We ran MACE-MPA-0 (machine-learned potential) on Mo2RuCo [P4/mmm] and found that its lowest zone-centre optic mode frequency (negative when imaginary) is 106.1 cm-1.

When hexagonal TiTaSi2 [P-6m2] is calculated with PET-OMAD-S (machine-learned potential), the lowest zone-centre optic mode frequency (negative when imaginary) is 144.3 cm-1.

When rhombohedral AlCdInO4 [R3m] is calculated with SevenNet-0 (machine-learned potential), the lowest zone-centre optic mode frequency (negative when imaginary) is 66.53 cm-1.

We ran PET-OMat-S (machine-learned potential) on orthorhombic TaZn2 [Cmmm] and found that its lowest zone-centre optic mode frequency (negative when imaginary) is 105.7 cm-1.

When orthorhombic W2MoSi6 [C222] (-3% biaxial strain in (010), no Poisson relaxation) is calculated with PET-OMAD-S (machine-learned potential), the lowest zone-centre optic mode frequency (negative when imaginary) is 157.7 cm-1.

We ran PBE+D3(BJ) on trigonal InGaSSe [P3m1] (+1.2% isotropic strain within the (0001) plane) and found that its lowest zone-centre optic mode frequency (negative when imaginary) is 21.74 cm-1.

When W3Ag [P2/m] is calculated with EAM (force field), the lowest zone-centre optic mode frequency (negative when imaginary) is 83.89 cm-1.

When InN (+1% isotropic strain within the (11-20) plane) is calculated with DFT (r2SCAN), the lowest zone-centre optic mode frequency (negative when imaginary) is 84.79 cm-1.

When Si3GeSn2 [Cm] is calculated with MACE-MPA-0 (machine-learned potential), the lowest zone-centre optic mode frequency (negative when imaginary) is 50.04 cm-1.

We ran DFT-LDA on orthorhombic Ge2NBr [Pmn2_1] and found that its lowest zone-centre optic mode frequency (negative when imaginary) is 70.64 cm-1.

When orthorhombic FeCoNi2 [Pmm2] is calculated with EAM (force field), the lowest zone-centre optic mode frequency (negative when imaginary) is 106.0 cm-1.

When marcasite FeS2 is calculated with PET-MAD-S 1.6+D3(BJ) (machine-learned potential), the lowest zone-centre optic mode frequency (negative when imaginary) is 201.3 cm-1.

When trigonal Ge3Si [P3m1] (+2.4% isotropic strain within the (0001) plane) is calculated with Tersoff (force field), the lowest zone-centre optic mode frequency (negative when imaginary) is 76.47 cm-1.

We ran DFT (PBEsol) on rock-salt ScS [Fm-3m] (+1.5% biaxial strain in the (110) plane) and found that its lowest zone-centre optic mode frequency (negative when imaginary) is 294.1 cm-1.

When 2H-MoTe2 [P63/mmc] (+1% biaxial strain in the (0001) plane) is calculated with DFT-LDA, the lowest zone-centre optic mode frequency (negative when imaginary) is 25.83 cm-1.

When tetragonal BaCo2ZrO6 [P4/mmm] is calculated with SevenNet-0 (machine-learned potential), the lowest zone-centre optic mode frequency (negative when imaginary) is -212.1 cm-1.

We ran DFT (PBEsol) on trigonal Ge5Si [P3m1] (+1% isotropic strain within the (0001) plane) and found that its lowest zone-centre optic mode frequency (negative when imaginary) is 54.96 cm-1.

We ran DFT (r2SCAN) on cubic W2Ni [Fm-3m] and found that its lowest zone-centre optic mode frequency (negative when imaginary) is 125.0 cm-1.

We ran SevenNet-l3i5 (machine-learned potential) on monoclinic Lu2GaAlO6 [Cm] and found that its lowest zone-centre optic mode frequency (negative when imaginary) is 77.98 cm-1.

We ran DFT (PBEsol) on tetragonal Sn2HfTiO6 [I4mm] and found that its lowest zone-centre optic mode frequency (negative when imaginary) is -80.13 cm-1, its relative permittivity ε_r (electronic contribution, averaged over directions) is 7.000, its zero-frequency electronic refractive index (directional average) is 2.646 and its optical birefringence (extraordinary minus ordinary) is -0.055.

When rhombohedral SrGeO3 [R32] (under 20 GPa pressure) is calculated with DFT (PBE), the lowest zone-centre optic mode frequency (negative when imaginary) is -50.73 cm-1.

When monoclinic NaO3Cl [P2_1/m] is calculated with PBEsol+D3, the lowest zone-centre optic mode frequency (negative when imaginary) is 52.50 cm-1.

When orthorhombic HfTiNi2Sn2 [Pmn2_1] (+3% isotropic strain within the (100) plane) is calculated with DFT (PBE), the lowest zone-centre optic mode frequency (negative when imaginary) is 74.33 cm-1.

We ran DFT (PBE) on cubic Sn5Si3 [P-43m] and found that its lowest zone-centre optic mode frequency (negative when imaginary) is 51.39 cm-1.

When AuSbAsBr [R3m] is calculated with PET-MAD-S 1.6 (machine-learned potential), the lowest zone-centre optic mode frequency (negative when imaginary) is 54.80 cm-1.

When tetragonal Mo5RuAl2 [P-4m2] is calculated with SevenNet-0 (machine-learned potential), the lowest zone-centre optic mode frequency (negative when imaginary) is 114.4 cm-1.

We ran DFT (PBEsol) on rhombohedral Ga2O3 [R3m] and found that its lowest zone-centre optic mode frequency (negative when imaginary) is 124.5 cm-1, its relative permittivity ε_r (electronic contribution, averaged over directions) is 4.374 and its zero-frequency electronic refractive index (directional average) is 2.091. Measurements on Ga2O3 (C2/m) find an electronic permittivity of 3.7 (from n squared). Measurements on Ga2O3 (β, C2/m) find a refractive index of 1.95 (at 589 nm).

When rhombohedral WSSe [R3m] (-0.75% isotropic strain within the (0001) plane) is calculated with SevenNet-l3i5+D3(BJ) (machine-learned potential), the lowest zone-centre optic mode frequency (negative when imaginary) is 164.9 cm-1.

We ran PET-OMat-S (machine-learned potential) on trigonal WSiC2 [P3m1] and found that its lowest zone-centre optic mode frequency (negative when imaginary) is 29.34 cm-1.

We ran DFT (PBE) on trigonal Zn2SSe [P3m1] (under 3 GPa pressure) and found that its lowest zone-centre optic mode frequency (negative when imaginary) is 40.43 cm-1 and its relative permittivity ε_r (electronic contribution, averaged over directions) is 6.495.

We ran PBE+D3(BJ) on cinnabar (HgS) [P3_221] and found that its lowest zone-centre optic mode frequency (negative when imaginary) is 33.97 cm-1.

We ran SevenNet-l3i5 (machine-learned potential) on tetragonal Mg2CdZnO4 [P4/mmm] and found that its lowest zone-centre optic mode frequency (negative when imaginary) is 98.94 cm-1.